DFT results

We ran rVV10 on Fe3SnS2 [P63/mmc, no. 194] and found that its lowest q = 0 optical phonon frequency ν_opt (minus sign if imaginary) is -44.50 1/cm.
When BaGa2HfO6 [R-3, no. 148] is calculated with LDA, the computed direct band gap is 3.540 eV.
We ran OFR2 on Hf2Ni3CuAl2 [P3m1, no. 156] and found that its N(E) within ~0.2 eV of E_F is 0.401 states/eV per atom.
We ran rev-vdW-DF2+U on Cs2CrClBr5 [I4mm, no. 107] (+2.4% biaxial strain in the (001) plane) and found that its net magnetization is 0.3 μ_B/atom.